{"formula": "Bi1 Sb3 Sc4", "sg": "Cmmm", "xc": "HSE06", "density of states within about 0.2 eV of the Fermi level [states/eV per atom]": 0.104, "shear modulus (Hill average) [GPa]": 39.74, "Young's modulus (Hill average) [GPa]": 100.2, "Poisson's ratio (Hill average)": 0.261, "longitudinal speed of sound in a polycrystal [km/s]": 4.486, "transverse speed of sound in a polycrystal [km/s]": 2.553}
{"formula": "α-Sn", "xc": "PBEsol", "density of states within about 0.2 eV of the Fermi level [states/eV per atom]": 0.068}
{"formula": "La1 N1 Ru2 Si2", "sg": "I4/mmm", "xc": "r²SCAN+D3(BJ)", "density of states within about 0.2 eV of the Fermi level [states/eV per atom]": 0.242}
{"formula": "B1 Mo1 W1", "sg": "Cmcm", "xc": "PBEsol", "density of states within about 0.2 eV of the Fermi level [states/eV per atom]": 0.421, "shear modulus (Hill average) [GPa]": 184.2, "Young's modulus (Hill average) [GPa]": 464.7, "resistivity times mean free path, ρλ (mean over directions) [10⁻¹⁶ Ω m²]": 10.21, "Poisson's ratio (Hill average)": 0.261, "longitudinal speed of sound in a polycrystal [km/s]": 6.535}
{"formula": "Mo2 Si6 Ta1", "sg": "C222", "xc": "r2SCAN", "density of states within about 0.2 eV of the Fermi level [states/eV per atom]": 0.268}
{"formula": "Hf1 O1 Sc2 W1", "sg": "P4/mmm", "xc": "HSE06", "density of states within about 0.2 eV of the Fermi level [states/eV per atom]": 0.370}
{"formula": "Si1 Ta2", "sg": "I4/mcm", "case": "ε_[100] = -1.2%, uniaxial", "xc": "HSE06", "density of states within about 0.2 eV of the Fermi level [states/eV per atom]": 0.378, "energy relative to the unstrained cell [meV/atom]": 1.925, "uniaxial stress, positive in tension [GPa]": -2.965}
{"formula": "Au1 Nb3", "sg": "Pm-3n", "case": "ε_biax = +3% in the (111) plane", "xc": "OFR2", "density of states within about 0.2 eV of the Fermi level [states/eV per atom]": 1.374, "energy relative to the unstrained cell [meV/atom]": 18.38, "mean in-plane stress, positive in tension [GPa]": 5.881}